{"compound": "InGaZnO4 (amorphous, quench rate = 3 K/ps)", "system": "O atom (bonded to 1 In and 3 Ga; 3.10 Å from the defect) at an O vacancy (charge 0; the missing O was bonded to 3 In and 1 Zn; nearest metals In at 1.4 Å, In at 2.0 Å, In at 2.7 Å, Zn at 2.7 Å and Ga at 3.1 Å)", "method": "HSE06 on r²SCAN geometries", "remark": "such values missed their lab check; a learned potential made the glass; it may ionize in a larger cell", "electric quadrupole coupling constant C_Q of the O-17 nucleus [MHz]": 2.73}